Calculated properties

Calculations on AgBC₄PN₃ (R3m) with r²SCAN yield an energy of formation of 0.40 eV/atom.

Calculations on BaPt₂Cu₃ (P6/mmm) with PET-OMat-S (machine-learned potential) yield an energy of formation of -0.28 eV/atom.